Calculated properties

With r²SCAN, we obtain for LaB4C2 (I4/mmm) a compression modulus of 223 GPa.
Calculations on CaReO$_3$ (Cmcm) with r²SCAN yield a ρ of 6.60 g cm⁻³ and a cohesive energy of 5.99 eV per atom.
Calculations on MnHf$_2$O$_5$ (Cmcm) with GGA-PBE yield a maximum on-site magnetic moment of 3.98 Bohr magnetons, a saturation magnetisation μ_0M_s of 0.00 T and a FM stabilisation energy against the most favourable competing order of -20 meV per magnetic atom.
With PBEsol+DMFT at 600 K with J = 1.1 eV and a fixed double counting, paramagnetic, we obtain for NiCoSe2 (P-3m1) (j: 1.1, double counting: fixed, kelvin: 600) a charge gap of the paramagnetic DMFT solution of 0.0 eV, an effective mass enhancement from dynamical mean-field theory of 2.4, a γ per formula unit (DMFT) of 21.2 mJ/(mol K²), a maximum persistent local moment μ$_{loc}$ (one Cartesian component, paramagnetic DMFT) of 1.0 Bohr magnetons and a highest DMFT-calculated instantaneous local moment along the quantization axis of 1.71 Bohr magnetons.
With r²SCAN, we obtain for GdScSb (P4/nmm) a V/N of 26.2 Å³/atom.
With r²SCAN, we obtain for KTlSe$_2$ (I4/mcm) a ρ of 5.63 g cm⁻³, an energy relative to competing phases of -38 meV/atom and a cohesive energy of 2.80 eV per atom.
Calculations on Ti$_2$VC$_3$ (I4/mmm) with GGA-PBE yield a net spin moment of 0.00 Bohr magnetons per atom.
Calculations on STO (SrTiO$_3$) (I4cm) with r²SCAN yield a net spin moment of 0.00 Bohr magnetons per atom.
With r2SCAN+D4, we obtain for NbO2I (Pnma) a net spin moment of 0.00 Bohr magnetons per atom.
With GGA-PBE, we obtain for CoFeF$_6$ (R$\bar{3}$) a V/N of 13.6 Å³/atom.
Calculations on TaIrSn (F-43m) with r²SCAN yield a net spin moment of 0.00 Bohr magnetons per atom.
With r²SCAN, we obtain for antiferroelectric sodium cyanide a V/N of 15.7 Å³/atom.
With r²SCAN, we obtain for NaPS3 (P21) a computed electronic band gap of 3.13 eV.
Calculations on PdAlF$_5$ (Imma) (NM calculation) with r2SCAN+rVV10 yield a compression modulus of 43 GPa.
With r²SCAN, we obtain for RhPtSi (Pnma) (NM calculation) an E$_f$ of -0.72 eV per atom.
Calculations on BeFe2(SO4)F4 (Amm2) (start: r²SCAN) with G0W0@r2SCAN yield a r2SCAN+G0W0 band gap of 4.90 eV, a minimum direct quasiparticle gap within a single spin channel (G_0W_0, r²SCAN starting point) of 4.91 eV, a spin splitting of the conduction band edge (r2SCAN+G0W0) of 0.00 eV and a quasiparticle spin splitting of the VB edge in r²SCAN-based G_0W_0 of 0.00 eV.